Relaxed structures from a DFT study of the asymmetric 45.0° grain boundary (4 -4 1)/(-1 -14 10) (Σ99) in fcc Cu

They can include metastable forms and reference structures, such as a clean host or a free molecule. Learned potentials proposed many of the starting structures, and made any amorphous part.

A form of the boundary (Cu301), relaxed in r2SCAN:
301
Lattice="7.5851 0 -0.0005 2.5284 14.5244 0.005 -0.505 5.0072 31.7848" pbc="T T T"
Cu 0 0 0
Cu 7.584 14.517 0.022
Cu 3.797 9.033 0.347
Cu 6.328 9.042 0.278
Cu 8.849 9.035 0.367
Cu 2.53 3.498 0.593
Cu 5.051 3.502 0.63
Cu 7.581 3.506 0.566
Cu 3.801 12.562 0.939
Cu 8.854 12.55 0.981
Cu 6.328 12.556 0.952
Cu 5.057 7.041 1.235
Cu 7.589 7.051 1.181
Cu 2.53 7.047 1.296
Cu 1.268 1.528 1.519
Cu 3.801 1.52 1.56
Cu 6.316 1.523 1.556
Cu 2.539 10.577 1.924
Cu 5.068 10.592 1.856
Cu 7.597 10.589 1.916
Cu 1.271 5.056 2.088
Cu 6.319 5.05 2.127
Cu 3.781 5.048 2.214
Cu 2.534 14.085 2.497
Cu 5.077 14.093 2.483
Cu 7.597 14.07 2.545
Cu 6.333 8.61 2.734
Cu 3.804 8.591 2.832
Cu 8.862 8.608 2.867
Cu 7.579 3.055 3.033
Cu 2.545 3.043 3.081
Cu 5.049 3.062 3.126
Cu 3.811 12.128 3.426
Cu 6.355 12.124 3.479
Cu 8.871 12.115 3.513
Cu 7.599 6.621 3.606
Cu 5.052 6.59 3.701
Cu 2.527 6.621 3.821
Cu 1.282 1.087 4.01
Cu 3.839 1.087 4.096
Cu 6.32 1.075 4.062
Cu 5.092 10.158 4.306
Cu 2.564 10.132 4.436
Cu 7.622 10.154 4.445
Cu 1.273 4.612 4.469
Cu 6.311 4.601 4.586
Cu 3.749 4.601 4.738
Cu 2.562 13.662 5
Cu 5.108 13.684 4.951
Cu 6.362 8.16 5.133
Cu 7.62 13.646 5.145
Cu 3.814 8.134 5.329
Cu 1.304 8.19 5.433
Cu 7.592 2.612 5.481
Cu 2.563 2.573 5.581
Cu 5.096 2.664 5.662
Cu 3.872 11.69 5.89
Cu 7.622 6.163 5.962
Cu 6.412 11.673 6.037
Cu 5.044 6.117 6.148
Cu 8.905 11.65 6.064
Cu 2.559 6.255 6.487
Cu 3.878 15.218 6.55
Cu 8.918 15.199 6.612
Cu 5.148 9.69 6.687
Cu 6.438 15.286 6.732
Cu 1.272 4.228 6.766
Cu 2.674 9.713 6.992
Cu 7.642 9.674 7.013
Cu 6.427 4.256 7.107
Cu 3.685 4.002 7.283
Cu 5.19 13.328 7.308
Cu 6.455 7.653 7.446
Cu 2.659 13.23 7.431
Cu 7.728 13.188 7.816
Cu 0.175 2.311 7.909
Cu 3.982 7.747 7.884
Cu 5.277 2.333 8.224
Cu 8.242 6.131 8.282
Cu 4.284 11.433 8.337
Cu 5.011 5.562 8.527
Cu 8.875 10.979 8.577
Cu 2.61 1.642 8.705
Cu 1.774 8.292 8.84
Cu 1.712 3.904 8.963
Cu 5.478 9.382 8.995
Cu 9.223 14.921 9.093
Cu 5.901 13.883 9.426
Cu 2.844 6.005 9.466
Cu 6.652 11.494 9.55
Cu 6.99 4.588 9.7
Cu 6.35 7.128 9.667
Cu 2.535 12.653 9.707
Cu 3.916 3.645 9.868
Cu 3.206 10.106 9.961
Cu 7.578 9.194 10.195
Cu 0.353 2.354 10.26
Cu 7.155 15.774 10.31
Cu 4.109 7.869 10.448
Cu 3.794 14.615 10.44
Cu 7.966 13.383 10.63
Cu 0.84 6.734 10.721
Cu 4.618 12.198 10.835
Cu 4.99 5.565 10.987
Cu 8.791 11.082 11.121
Cu 1.644 4.42 11.225
Cu 5.851 3.173 11.332
Cu 2.538 2.071 11.37
Cu 5.423 9.884 11.353
Cu 2.029 8.695 11.582
Cu 9.22 15.331 11.649
Cu 5.864 14.212 11.854
Cu 6.274 7.584 11.956
Cu 2.906 6.371 12.072
Cu 2.513 13.045 12.085
Cu 7.103 5.197 12.241
Cu 6.697 11.854 12.203
Cu 3.32 10.685 12.446
Cu 3.757 4.009 12.456
Cu 0.383 2.841 12.67
Cu 7.547 9.536 12.727
Cu 7.116 16.174 12.823
Cu 4.145 8.354 12.954
Cu 3.774 15.034 12.965
Cu 0.798 7.174 13.206
Cu 7.961 13.817 13.178
Cu 5.005 6.009 13.439
Cu 4.608 12.656 13.373
Cu 1.638 4.836 13.643
Cu 8.809 11.496 13.61
Cu 5.854 3.65 13.804
Cu 5.434 10.319 13.833
Cu 2.492 2.473 13.953
Cu 2.058 9.155 14.079
Cu 9.23 15.811 14.144
Cu 5.858 14.641 14.343
Cu 6.27 7.993 14.368
Cu 2.5 13.477 14.541
Cu 2.902 6.816 14.56
Cu 6.7 12.287 14.731
Cu 7.112 5.634 14.753
Cu 3.748 4.458 14.95
Cu 3.333 11.124 14.947
Cu 0.376 3.284 15.144
Cu 7.544 9.958 15.215
Cu 7.121 16.626 15.32
Cu 4.165 8.79 15.452
Cu 3.756 15.455 15.483
Cu 0.795 7.614 15.688
Cu 7.966 14.269 15.669
Cu 5.004 6.444 15.913
Cu 4.602 13.098 15.87
Cu 1.64 5.274 16.114
Cu 8.811 11.929 16.095
Cu 5.851 4.087 16.3
Cu 5.441 10.753 16.331
Cu 2.485 2.916 16.463
Cu 2.062 9.585 16.568
Cu 9.23 16.258 16.639
Cu 6.273 8.419 16.836
Cu 5.858 15.085 16.833
Cu 2.494 13.908 17.03
Cu 2.906 7.256 17.052
Cu 7.106 6.066 17.242
Cu 6.705 12.726 17.223
Cu 3.748 4.902 17.44
Cu 3.336 11.55 17.415
Cu 0.376 3.732 17.639
Cu 7.548 10.387 17.704
Cu 7.114 17.07 17.83
Cu 4.173 9.224 17.95
Cu 3.752 15.893 17.979
Cu 7.968 14.707 18.14
Cu 0.798 8.047 18.173
Cu 4.601 13.534 18.344
Cu 4.998 6.887 18.41
Cu 1.645 5.726 18.605
Cu 8.808 12.369 18.577
Cu 5.832 4.509 18.818
Cu 5.461 11.189 18.829
Cu 2.49 3.369 18.96
Cu 2.059 10.007 19.056
Cu 9.224 16.702 19.113
Cu 6.286 8.858 19.337
Cu 5.849 15.534 19.327
Cu 2.503 14.346 19.542
Cu 2.909 7.688 19.58
Cu 7.093 6.498 19.698
Cu 6.701 13.172 19.711
Cu 3.332 11.959 19.827
Cu 3.742 5.331 19.929
Cu 0.387 4.211 20.134
Cu 7.577 10.848 20.201
Cu 4.183 9.659 20.43
Cu 7.068 17.472 20.413
Cu 3.755 16.37 20.451
Cu 7.962 15.122 20.558
Cu 0.815 8.461 20.662
Cu 4.616 13.978 20.796
Cu 4.988 7.344 20.948
Cu 8.766 12.809 21.062
Cu 1.64 6.16 21.153
Cu 5.812 4.927 21.343
Cu 5.497 11.674 21.335
Cu 2.451 3.769 21.473
Cu 9.253 17.189 21.523
Cu 2.028 10.349 21.588
Cu 6.4 9.437 21.822
Cu 5.69 15.898 21.915
Cu 7.071 6.89 22.076
Cu 3.256 12.415 22.117
Cu 2.616 14.955 22.083
Cu 2.955 8.049 22.233
Cu 6.762 13.538 22.317
Cu 3.706 5.66 22.357
Cu 0.384 4.622 22.69
Cu 4.128 10.161 22.788
Cu 7.894 15.639 22.821
Cu 7.832 11.25 22.943
Cu 6.996 17.901 23.078
Cu 0.731 8.563 23.206
Cu 4.595 13.981 23.256
Cu 5.322 8.11 23.446
Cu 1.364 13.412 23.501
Cu 4.329 17.209 23.559
Cu 5.624 11.796 23.899
Cu 9.432 17.232 23.874
Cu 1.878 6.355 23.967
Cu 3.152 11.89 24.337
Cu 6.948 6.313 24.352
Cu 4.417 6.215 24.475
Cu 5.921 15.541 24.5
Cu 3.179 15.287 24.676
Cu 6.932 9.83 24.791
Cu 1.965 9.869 24.77
Cu 8.335 15.314 25.017
Cu 3.168 4.257 25.051
Cu 4.459 9.852 25.096
Cu 0.688 4.344 25.171
Cu 5.728 4.325 25.234
Cu 7.047 13.288 25.296
Cu 4.562 13.426 25.635
Cu 0.701 7.893 25.719
Cu 3.194 7.87 25.746
Cu 1.984 13.38 25.821
Cu 5.734 7.853 25.893
Cu 4.51 16.879 26.121
Cu 7.043 16.969 26.202
Cu 8.303 11.353 26.35
Cu 2.015 16.931 26.302
Cu 5.793 11.409 26.454
Cu 1.986 5.897 26.638
Cu 3.245 11.383 26.65
Cu 4.498 5.859 26.832
Cu 7.045 5.881 26.783
Cu 5.857 14.942 27.045
Cu 3.295 14.942 27.197
Cu 1.984 9.389 27.338
Cu 7.042 9.41 27.347
Cu 8.333 14.931 27.314
Cu 4.514 9.385 27.477
Cu 3.286 18.468 27.721
Cu 5.767 18.456 27.687
Cu 8.324 18.456 27.773
Cu 7.079 12.922 27.962
Cu 4.554 12.953 28.082
Cu 2.007 12.922 28.177
Cu 0.735 7.428 28.27
Cu 3.252 7.418 28.304
Cu 5.796 7.414 28.357
Cu 2.027 16.488 28.75
Cu 4.557 16.481 28.657
Cu 7.061 16.5 28.702
Cu 0.745 10.935 28.916
Cu 3.273 10.933 29.049
Cu 5.802 10.952 28.951
Cu 2.009 5.473 29.238
Cu 4.529 5.45 29.3
Cu 7.072 5.458 29.286
Cu 5.825 14.495 29.569
Cu 3.287 14.493 29.656
Cu 8.335 14.487 29.695
Cu 2.009 8.954 29.867
Cu 4.539 8.951 29.927
Cu 7.067 8.966 29.859
Cu 3.291 18.02 30.227
Cu 5.805 18.023 30.223
Cu 8.338 18.015 30.264
Cu 4.549 12.502 30.548
Cu 7.076 12.496 30.487
Cu 2.017 12.492 30.602
Cu 0.752 6.993 30.802
Cu 3.279 6.987 30.831
Cu 5.805 6.981 30.844
Cu 2.025 16.037 31.217
Cu 4.556 16.041 31.153
Cu 7.076 16.045 31.19
Cu 0.757 10.508 31.416
Cu 5.809 10.51 31.436
Cu 3.278 10.5 31.505
Cu 2.023 5.026 31.761
